Relaxed structures from a DFT study of Al(N(CH3)2)2Cp adsorbed on Al/Cu-terminated θ-CuAl2(101)

They can include metastable forms and reference structures, such as a clean host or a free molecule. Learned potentials proposed many of the starting structures, and made any amorphous part.

A slab (Al65C9Cu32H17N2), relaxed in rev-vdW-DF2 with the first 40 atoms held:
125
Lattice="14.366 0 0 -5.9777 13.0633 0 0 0 25" pbc="T T F"
Al 4.841 0.175 6
Al 9.481 1.808 6
Al -0.245 3.441 6
Al 4.395 5.074 6
Al 9.035 6.707 6
Al -0.691 8.339 6
Al 3.949 9.972 6
Al 8.589 11.605 6
Cu 0.677 1.055 6.348
Cu 5.317 2.688 6.348
Cu 9.958 4.321 6.348
Cu 0.232 5.954 6.348
Cu 4.872 7.587 6.348
Cu 9.512 9.22 6.348
Cu -0.214 10.852 6.348
Cu 4.426 12.485 6.348
Al 12.49 0.901 6.696
Al 2.764 2.534 6.696
Al 7.404 4.167 6.696
Al -2.322 5.8 6.696
Al 2.318 7.433 6.696
Al 6.958 9.066 6.696
Al -2.768 10.699 6.696
Al 1.872 12.332 6.696
Al 7.045 1.556 7.896
Al 11.685 3.189 7.896
Al 1.959 4.822 7.896
Al 6.599 6.455 7.896
Al -3.127 8.088 7.896
Al 1.513 9.721 7.896
Al 6.153 11.353 7.896
Al -3.573 12.986 7.896
Cu 4.492 1.402 8.244
Cu 9.132 3.035 8.244
Cu -0.594 4.668 8.244
Cu 4.046 6.301 8.244
Cu 8.686 7.934 8.244
Cu -1.04 9.567 8.244
Cu 3.6 11.2 8.244
Cu 8.24 12.833 8.244
Al 10.055 0.665 8.574
Al 0.291 2.261 8.599
Al 4.941 3.909 8.587
Al 9.606 5.551 8.578
Al -0.148 7.171 8.586
Al 4.506 8.805 8.587
Al 9.138 10.449 8.58
Al -0.601 12.083 8.565
Al 2.704 2.496 9.735
Al 7.392 4.148 9.728
Al 2.304 7.354 9.728
Al -2.787 10.635 9.722
Al 1.847 12.318 9.715
Al 12.479 0.848 9.772
Al -2.339 5.729 9.772
Al 6.945 9.017 9.768
Cu 3.197 4.987 10.14
Cu 7.838 6.628 10.135
Cu -1.907 8.241 10.147
Cu 7.391 11.525 10.144
Cu 3.636 0.149 10.201
Cu 8.292 1.771 10.187
Cu -1.437 3.349 10.154
Cu 2.75 9.902 10.174
Al 5.77 1.593 10.424
Al 10.388 3.162 10.514
Al 0.661 4.744 10.518
Al 5.28 6.457 10.485
Al 9.908 8.041 10.519
Al 0.198 9.607 10.513
Al 4.854 11.312 10.503
Al -4.88 12.989 10.541
Al -0.613 11.978 11.466
Al 9.99 0.56 11.592
Al 4.909 3.926 11.642
Al -0.215 7.06 11.64
Al 4.456 8.749 11.646
Al 9.079 10.386 11.638
Al 0.322 2.196 11.697
Al 9.496 5.461 11.69
Cu -3.149 11.732 11.946
Cu 7.413 0.344 11.956
Cu 12.104 1.97 12.047
Cu 2.395 3.571 12.038
Cu 6.984 5.273 11.997
Cu -2.751 6.852 12.04
Cu 1.924 8.442 11.961
Cu 6.558 10.144 12.043
Al 12.071 4.473 12.349
Al -2.8 9.346 12.342
Al 1.861 11.051 12.334
Al 3.698 1.492 12.386
Al 7.45 2.914 12.402
Al 2.325 6.066 12.358
Al 6.97 7.75 12.356
Al 6.528 12.642 12.36
Al 6.467 0.842 14.081
H -2.005 12.125 14.235
N 4.479 1.142 14.266
H 9.283 1.441 14.257
N 7.462 2.565 14.409
H 1.637 9.383 14.41
H 9.504 3.201 14.478
H 4.381 3.245 14.65
C 1.643 10.441 14.681
H 2.686 0.131 14.838
C 8.888 2.331 14.769
H 6.075 4.135 14.84
C -2.201 13.023 14.838
H -0.518 10.81 14.953
H 3.845 10.868 14.969
C 4.095 2.299 15.123
C 0.505 11.165 15.055
C 2.812 11.189 15.098
C 7.007 3.714 15.229
H 7.76 4.518 15.191
H 3.001 2.323 15.255
C 0.93 12.427 15.613
C 2.386 12.355 15.69
H 8.993 2.19 15.858
H -1.889 12.838 15.881
H 9.008 0.04 16.14
H 4.564 2.226 16.12
H 6.87 3.415 16.283
H 0.34 12.926 16.395

A slab (Al65C9Cu32H17N2), relaxed in rev-vdW-DF2 with the first 40 atoms held:
125
Lattice="14.366 0 0 -5.9777 13.0633 0 0 0 25" pbc="T T F"
Al 4.841 0.175 6
Al 9.481 1.808 6
Al -0.245 3.441 6
Al 4.395 5.074 6
Al 9.035 6.707 6
Al -0.691 8.339 6
Al 3.949 9.972 6
Al 8.589 11.605 6
Cu 0.677 1.055 6.348
Cu 5.317 2.688 6.348
Cu 9.958 4.321 6.348
Cu 0.232 5.954 6.348
Cu 4.872 7.587 6.348
Cu 9.512 9.22 6.348
Cu -0.214 10.852 6.348
Cu 4.426 12.485 6.348
Al 12.49 0.901 6.696
Al 2.764 2.534 6.696
Al 7.404 4.167 6.696
Al -2.322 5.8 6.696
Al 2.318 7.433 6.696
Al 6.958 9.066 6.696
Al -2.768 10.699 6.696
Al 1.872 12.332 6.696
Al 7.045 1.556 7.896
Al 11.685 3.189 7.896
Al 1.959 4.822 7.896
Al 6.599 6.455 7.896
Al -3.127 8.088 7.896
Al 1.513 9.721 7.896
Al 6.153 11.353 7.896
Al -3.573 12.986 7.896
Cu 4.492 1.402 8.244
Cu 9.132 3.035 8.244
Cu -0.594 4.668 8.244
Cu 4.046 6.301 8.244
Cu 8.686 7.934 8.244
Cu -1.04 9.567 8.244
Cu 3.6 11.2 8.244
Cu 8.24 12.833 8.244
Al 10.035 0.646 8.591
Al 0.313 2.285 8.579
Al 4.924 3.909 8.578
Al 9.584 5.55 8.591
Al -0.143 7.179 8.586
Al 4.494 8.798 8.587
Al 9.152 10.454 8.577
Al -0.579 12.072 8.587
Al 12.492 0.863 9.745
Al 7.378 4.093 9.707
Al 6.933 9.074 9.71
Al -2.794 10.659 9.734
Al 2.734 2.48 9.76
Al -2.344 5.757 9.757
Al 2.284 7.377 9.768
Al 1.85 12.277 9.765
Cu 3.634 0.094 10.139
Cu 8.27 1.72 10.143
Cu -1.926 8.26 10.126
Cu 2.723 9.892 10.136
Cu -1.453 3.364 10.153
Cu 3.17 4.993 10.151
Cu 7.836 6.668 10.189
Cu 7.42 11.52 10.168
Al 5.72 1.509 10.504
Al 10.369 3.135 10.504
Al 0.617 4.796 10.513
Al 5.255 6.4 10.517
Al 0.185 9.678 10.503
Al 4.809 11.345 10.46
Al -4.895 12.88 10.571
Al 9.816 8.252 10.659
Al 0.242 2.194 11.634
Al 4.852 3.818 11.641
Al 9.548 5.484 11.569
Al 4.417 8.764 11.577
Al -0.642 12.001 11.644
Al 9.934 0.597 11.672
Al -0.229 7.13 11.662
Cu 6.987 5.163 11.917
Cu 7.426 0.329 12.039
Cu 12.075 1.978 12.036
Cu 2.326 3.612 12.039
Cu -2.756 6.906 12.022
Cu 1.897 8.509 12.042
Cu 6.475 10.186 11.979
Cu -3.14 11.791 12.03
Al 2.799 1.232 12.336
Al 12.035 4.501 12.344
Al 6.967 7.797 12.258
Al -2.579 9.437 12.281
Al 9.052 10.475 12.278
Al 6.429 12.641 12.289
Al 7.387 2.814 12.35
Al 2.279 6.111 12.355
Al 1.888 11.005 12.354
N 7.05 7.762 14.242
H 9.118 7.223 14.255
Al 6.997 9.783 14.314
N 8.8 10.542 14.344
H 8 12.537 14.325
H 4.913 7.686 14.383
H 5.728 6.11 14.531
H -4.592 12.431 14.512
H 8.006 5.918 14.709
H 10.063 8.857 14.735
C 8.192 7.001 14.805
C 5.797 7.179 14.798
C 8.815 11.961 14.794
C 9.854 9.856 15.132
H -3.574 10.434 15.081
H 4.901 12.265 15.2
H 4.827 9.61 15.552
C 5.691 10.233 15.819
H 8.339 7.239 15.873
H 5.777 7.27 15.896
C 5.512 11.683 15.89
H 8.681 12.018 15.884
H 9.551 9.773 16.19
C 6.522 9.892 16.983
C 6.235 12.165 16.957
H 12.313 0.149 17.24
H 6.794 8.882 17.292
C 6.869 11.062 17.625
H 7.517 11.143 18.497

A slab (Al65C9Cu32H17N2), relaxed in rev-vdW-DF2 with the first 40 atoms held:
125
Lattice="14.366 0 0 -5.9777 13.0633 0 0 0 25" pbc="T T F"
Al 4.841 0.175 6
Al 9.481 1.808 6
Al -0.245 3.441 6
Al 4.395 5.074 6
Al 9.035 6.707 6
Al -0.691 8.339 6
Al 3.949 9.972 6
Al 8.589 11.605 6
Cu 0.677 1.055 6.348
Cu 5.317 2.688 6.348
Cu 9.958 4.321 6.348
Cu 0.232 5.954 6.348
Cu 4.872 7.587 6.348
Cu 9.512 9.22 6.348
Cu -0.214 10.852 6.348
Cu 4.426 12.485 6.348
Al 12.49 0.901 6.696
Al 2.764 2.534 6.696
Al 7.404 4.167 6.696
Al -2.322 5.8 6.696
Al 2.318 7.433 6.696
Al 6.958 9.066 6.696
Al -2.768 10.699 6.696
Al 1.872 12.332 6.696
Al 7.045 1.556 7.896
Al 11.685 3.189 7.896
Al 1.959 4.822 7.896
Al 6.599 6.455 7.896
Al -3.127 8.088 7.896
Al 1.513 9.721 7.896
Al 6.153 11.353 7.896
Al -3.573 12.986 7.896
Cu 4.492 1.402 8.244
Cu 9.132 3.035 8.244
Cu -0.594 4.668 8.244
Cu 4.046 6.301 8.244
Cu 8.686 7.934 8.244
Cu -1.04 9.567 8.244
Cu 3.6 11.2 8.244
Cu 8.24 12.833 8.244
Al 10.048 0.655 8.57
Al 0.309 2.273 8.591
Al 4.952 3.906 8.595
Al 9.584 5.549 8.583
Al -0.161 7.175 8.584
Al 4.487 8.815 8.59
Al 9.129 10.436 8.576
Al -0.58 12.073 8.597
Al 2.76 2.479 9.745
Al 2.286 7.359 9.702
Al -2.81 10.655 9.743
Al 1.856 12.336 9.723
Al 12.469 0.86 9.754
Al 7.388 4.127 9.761
Al -2.348 5.759 9.763
Al 6.933 9.009 9.761
Cu 8.279 1.761 10.136
Cu -1.46 3.366 10.136
Cu 3.186 4.985 10.142
Cu 7.82 6.625 10.15
Cu 7.364 11.519 10.138
Cu 3.676 0.065 10.197
Cu -1.908 8.278 10.154
Cu 2.708 9.919 10.172
Al 5.724 1.496 10.519
Al 10.361 3.18 10.51
Al 0.636 4.775 10.495
Al 5.28 6.388 10.503
Al 9.9 8.044 10.501
Al 4.82 11.337 10.512
Al -4.931 12.943 10.473
Al 0.042 9.839 10.662
Al 9.981 0.615 11.615
Al 4.883 3.839 11.649
Al -0.236 7.09 11.613
Al 4.423 8.717 11.589
Al 9.027 10.358 11.641
Al 0.197 2.22 11.656
Al 9.506 5.48 11.67
Cu 1.855 8.447 11.905
Cu 7.476 0.416 11.985
Cu 12.068 1.995 12.035
Cu 2.339 3.606 12.024
Cu 6.991 5.225 12.039
Cu -2.76 6.883 12.04
Cu 6.516 10.136 12.029
Cu -3.271 11.762 12.005
Al 2.634 1.207 12.246
Al 1.92 11.056 12.246
Al 12.076 4.505 12.337
Al 2.311 6.098 12.336
Al -2.824 9.381 12.326
Al -0.764 12.21 12.255
Al 6.554 12.666 12.323
Al 7.412 2.834 12.437
Al 6.933 7.736 12.352
H 4.089 11.95 14.018
H 5.07 1.591 14.236
N 2.16 11.053 14.23
H 4.117 10.203 14.339
N -0.654 12.53 14.332
Al 1.297 12.87 14.272
H 10.09 3.196 14.448
H 3.572 0.658 14.551
H 0.64 9.586 14.556
C 3.599 11.146 14.585
H -1.015 10.459 14.732
C 4.657 0.716 14.761
C 9.299 2.623 14.931
H 2.287 9.03 14.869
C 1.607 9.892 14.969
C -1.258 11.445 15.141
H -2.357 11.537 15.123
H 10.264 0.67 15.193
H 7.668 4.156 15.193
C 9.384 1.298 15.302
C 8.005 3.127 15.306
H 3.724 11.34 15.665
H 4.772 0.864 15.849
C 8.095 0.887 15.869
C 7.299 2.108 15.922
H 1.492 10.122 16.043
H -0.921 11.496 16.192
H 6.321 2.205 16.384
H 8.045 0.151 16.684

A slab (Al65C9Cu32H17N2), relaxed in rev-vdW-DF2 with the first 40 atoms held:
125
Lattice="14.366 0 0 -5.9777 13.0633 0 0 0 25" pbc="T T F"
Al 4.841 0.175 6
Al 9.481 1.808 6
Al -0.245 3.441 6
Al 4.395 5.074 6
Al 9.035 6.707 6
Al -0.691 8.339 6
Al 3.949 9.972 6
Al 8.589 11.605 6
Cu 0.677 1.055 6.348
Cu 5.317 2.688 6.348
Cu 9.958 4.321 6.348
Cu 0.232 5.954 6.348
Cu 4.872 7.587 6.348
Cu 9.512 9.22 6.348
Cu -0.214 10.852 6.348
Cu 4.426 12.485 6.348
Al 12.49 0.901 6.696
Al 2.764 2.534 6.696
Al 7.404 4.167 6.696
Al -2.322 5.8 6.696
Al 2.318 7.433 6.696
Al 6.958 9.066 6.696
Al -2.768 10.699 6.696
Al 1.872 12.332 6.696
Al 7.045 1.556 7.896
Al 11.685 3.189 7.896
Al 1.959 4.822 7.896
Al 6.599 6.455 7.896
Al -3.127 8.088 7.896
Al 1.513 9.721 7.896
Al 6.153 11.353 7.896
Al -3.573 12.986 7.896
Cu 4.492 1.402 8.244
Cu 9.132 3.035 8.244
Cu -0.594 4.668 8.244
Cu 4.046 6.301 8.244
Cu 8.686 7.934 8.244
Cu -1.04 9.567 8.244
Cu 3.6 11.2 8.244
Cu 8.24 12.833 8.244
Al 10.054 0.665 8.573
Al 0.291 2.261 8.599
Al 4.941 3.909 8.586
Al 9.606 5.551 8.578
Al -0.148 7.171 8.586
Al 4.507 8.805 8.587
Al 9.139 10.448 8.58
Al -0.602 12.083 8.565
Al 2.704 2.496 9.733
Al 7.392 4.148 9.729
Al 2.304 7.355 9.728
Al -2.787 10.636 9.723
Al 1.847 12.317 9.714
Al 12.48 0.848 9.772
Al -2.339 5.729 9.772
Al 6.945 9.016 9.768
Cu 3.198 4.988 10.14
Cu 7.838 6.627 10.136
Cu -1.907 8.242 10.147
Cu 7.391 11.525 10.145
Cu 3.636 0.149 10.2
Cu 8.293 1.771 10.188
Cu -1.437 3.349 10.153
Cu 2.75 9.901 10.173
Al 5.771 1.591 10.424
Al 10.389 3.162 10.515
Al 0.661 4.745 10.517
Al 5.281 6.457 10.485
Al 9.908 8.041 10.52
Al 0.197 9.608 10.513
Al 4.856 11.309 10.501
Al -4.88 12.989 10.541
Al -0.616 11.978 11.47
Al 9.993 0.558 11.585
Al 4.913 3.924 11.638
Al -0.214 7.061 11.639
Al 4.456 8.749 11.647
Al 9.08 10.387 11.638
Al 0.323 2.197 11.696
Al 9.498 5.461 11.691
Cu -3.148 11.735 11.949
Cu 7.413 0.34 11.955
Cu 12.106 1.97 12.046
Cu 2.395 3.573 12.035
Cu 6.985 5.271 12
Cu -2.75 6.853 12.04
Cu 1.924 8.442 11.961
Cu 6.559 10.143 12.043
Al 12.073 4.474 12.349
Al -2.798 9.348 12.343
Al 1.857 11.048 12.335
Al 3.698 1.494 12.383
Al 7.461 2.914 12.404
Al 2.325 6.067 12.357
Al 6.97 7.749 12.357
Al 6.527 12.641 12.36
Al 6.466 0.839 14.079
H 9.28 1.386 14.243
N 4.482 1.163 14.263
H -2.053 12.159 14.26
N 7.486 2.551 14.408
H 1.573 9.371 14.404
H 9.544 3.141 14.457
H 4.443 3.272 14.618
C 1.593 10.427 14.681
C 8.91 2.286 14.755
C 3.757 0.005 14.856
H 2.671 0.204 14.864
H 6.137 4.15 14.862
H -0.563 10.832 14.939
H 3.801 10.817 14.985
C 0.465 11.169 15.05
C 4.126 2.342 15.102
C 2.772 11.155 15.106
H 3.032 2.4 15.227
C 7.062 3.702 15.241
H 7.833 4.489 15.206
C 0.908 12.424 15.613
C 2.362 12.327 15.697
H 9.021 2.146 15.844
H -1.903 12.886 15.897
H 4.587 2.269 16.103
H 8.993 0.001 16.152
H 6.924 3.397 16.293
H 0.323 12.93 16.393
